Simulation summary

AgCa2NNi (space group P4/mmm) | r2SCAN | distance between the nearest nickel and nitrogen atoms: 1.80 Å | distance between the nearest calcium and nitrogen atoms: 2.51 Å | distance between the nearest calcium and silver atoms: 3.09 Å